{"compound": "SrPtSbAs", "space_group": "Amm2", "method": "PBEsol", "remark": "doubtful: the cell and its end members may not have kept one structure", "mixing enthalpy with respect to Cmcm SrPtAs₂ and Cmcm SrPtSb₂ [meV atom⁻¹]": 21.05}